Calculated properties

crystal & space group & system & functional & remark & result \\
\hline
Rb2MoF6 & I4/mmm & - & r2SCAN+U & the magnetic order is undecided & highest magnetic moment on any atom 1.08 μ_B; saturation magnetisation μ_0M_s 0.14 T; energetic preference for ferromagnetism over the lowest-lying alternative ordering 0.0 meV per magnetic atom \\
Mn2FeO2(AsO4) & P-1 & - & r2SCAN+U & - & total magnetic moment per atom 0.50 μB/atom \\
orthorhombic Be2 Cs2 Pt1 Se4 & Cmc2$_1$, #36 & - & r2SCAN+rVV10 & - & formation enthalpy -1.01 eV per atom \\
Mg4MnO5 & C2/m & double counting: following, kelvin: 600 & PBEsol+DMFT at 600 K, paramagnetic & - & DMFT band gap in the paramagnetic phase 4.7 eV; maximum persistent local magnetic moment along one axis in the paramagnetic state (DMFT) 4.8 μ_B; maximum DMFT instantaneous local moment √⟨m_z²⟩ 4.85 μ_B \\
cubic Be2 Pt1 Ru1 & Fm$\bar{3}$m, #225 & - & r²SCAN & - & incompressibility 235 GPa \\
hexagonal Ba3 N3 V1 & P6$_3$/m, #176 & - & r²SCAN & - & total magnetic moment per atom 0.14 μB/atom \\
triclinic Ba1 Fe1 La1 O6 Pb1 & P1, #1 & - & HSE06 & - & total magnetic moment per atom 0.00 μB/atom \\
monoclinic Fe1 Li3 Mo1 O5 & P2$_1$, #4 & - & r2SCAN+U & - & average volume per atom 9.3 A^3/atom \\